{"formula": "α-quartz O2Si", "xc": "non-SCC DFTB (tight binding)", "energy relative to the anatase structure [meV/atom]": -312.9}
{"formula": "cubic HfO2", "sg": "Fm-3m, No. 225", "xc": "PBEsol", "remark": "doubtful", "energy relative to the anatase structure [meV/atom]": 30.27}
{"formula": "anatase TiO2", "sg": "I41/amd", "case": "started as C2/c", "xc": "WC", "energy relative to the anatase structure [meV/atom]": 0.000}
{"formula": "tetragonal CeO2", "sg": "P4_2/mnm, No. 136", "xc": "PBE", "remark": "doubtful: it includes the strain energy of another functional's geometry", "energy relative to the anatase structure [meV/atom]": -4.92}